Calculated properties

| compound | space group | functional | energy relative to the composition-weighted average of SbSeCl and SbSeBr in their P3m1 forms [meV per atom] |
|---|---|---|---|
| Sb2Se2BrCl | Pm | RPA@r²SCAN | -6.521 |